Computed values

[AM05] GaZn3Ca (space group No. 107), substitutional indium on the gallium site, on 1 of 5 sublattice sites: density of electronic states g(E) within roughly 0.4 eV on either side of the Fermi level = 0.406 states/eV per atom
[PBEsol] Ti7MoC4 (space group R3m): density of electronic states g(E) within roughly 0.4 eV on either side of the Fermi level = 0.651 states/eV per atom
[OFR2] HfNi2Si2 (space group I4/mmm), Ca substituting for Hf, 1 in 5: density of electronic states g(E) within roughly 0.4 eV on either side of the Fermi level = 0.569 states/eV per atom
[HSE06] Ag8SeTe3 (space group No. 1), neutral silver vacancy defect (next to 3 Ag, 1 Se and 3 Te), periodic cell with 24 atoms: computed largest energy gap near the Fermi level = 0.469 eV, computed gap between the highest occupied and lowest unoccupied levels = 0.000 eV
[PBEsol] Pt2FeZr5 (space group No. 55): mean atomic volume = 19.1 Å³/atom
[r2SCAN] SnRuLa, thin (001)-oriented layer, ~10 Å thick, indexed on the ordered crystal's axes, outermost La replaced by Lu: WF = 3.31 eV
[PBEsol] Pd2Au5Zn (space group Pbam), Li substituting for Au (site 2 of 3), 5% Li: density of electronic states g(E) within roughly 0.4 eV on either side of the Fermi level = 0.280 states/eV per atom
[r2SCAN+D3(BJ)-ATM] In2Zn2O5 (space group No. 160), (11-20) slab, film 3.4 angstroms in thickness: valence band maximum below the vacuum level = 5.88 eV
[HSE06] Al3Ni2Pd (space group No. 123), (1 0 1) slab, film 11.1 angstroms in thickness: computed bandgap = 0.00 eV
[r2SCAN] ZnCa3Sr (space group No. 8), (0 1 0) slab, film 6.2 angstroms in thickness: density of electronic states g(E) within roughly 0.2 eV on either side of the Fermi level = 1.198 states/eV per atom
[PBEsol] PdIr4Sc5 (space group No. 123), (1 1 0) slab, film 8.9 angstroms in thickness: WF = 4.12 eV
[r2SCAN] In3Ca9N2 (space group No. 164): density of electronic states g(E) within roughly 0.4 eV on either side of the Fermi level = 0.696 states/eV per atom